DFT results

r²SCAN gives Al-doped Si3Ge (P-4m2, 0.521% of Si sites substituted, 1.9×10²⁰ cm⁻³) (ordered alloy, periodic neutral dopants, site beside 2 Si and 2 Ge, undoped r2SCAN lattice, site symmetry mm2, no SOC) (remark: not checked against measurements; another form is close in energy, and other methods may prefer it) a p/N_A of 1.

TASK on r2SCAN+rVV10 geometries predicts that N-doped HfS2 (P3̅m1), 5.56% N_S, 1.7×10²¹ cm⁻³ (bulk layered compound, periodic impurities in the neutral charge state, lattice vectors from r2SCAN+rVV10 before doping, SOC off) (remark: not checked against measurements) has a p/N_A of 1.